DFT results

When Ba18BiV11O48 in Cm is calculated with r²SCAN, the net moment is 0.00 μB per atom.